First-principles data

AuPS2 (Pm), freestanding sheet, 1 layer by LDA (remark: doubtful) → ionisation energy 4.8 eV
β-BiFeO3 (Pnma), (100) face, 8.3 Å film by r²SCAN (remark: not the ground state) → ionisation energy 5.3 eV